Compound & Space group & Case & Method & Remark & Result \\
\hline
ZnAl3 & P-6m2 & - & HSE06 & - & bulk modulus 74 GPa \\
LaAuZn3 & I4mm & - & optB86b-vdW & doubtful: it includes the strain energy of another functional's geometry & formation energy -0.46 eV/atom \\
InPt$_2$MgBa & I$\bar{4}$m2, no. 119 & fixed BaMgPt$_2$Al cell & SCAN & - & density of states within about 0.2 eV of the Fermi level 0.441 states/eV per atom \\
Au$_2$TaMg & I4/mmm, no. 139 & - & OFR2 & - & volume 17.2 Å³/atom \\